Calculated properties

According to r2SCAN+U shifted to the HSE06 gap, FeKO2 (space group Pbca, no. 61) has a long-wavelength index of refraction of 1.83, an electronic dielectric constant of 3.36, an index of refraction n for 589 nm light of 1.88, a birefringence in the long-wavelength limit of 0.008, an optical birefringence at 589 nm of 0.009 and a V-number of 22.

According to r2SCAN+rVV10 shifted to the HSE06 gap, Hg5TlCl11 (space group C2/m, no. 12) has a long-wavelength index of refraction of 1.97, an electronic dielectric constant of 3.88, an index of refraction n for 589 nm light of 2.02, a birefringence in the long-wavelength limit of 0.252, an optical birefringence at 589 nm of 0.274 and a V-number of 27.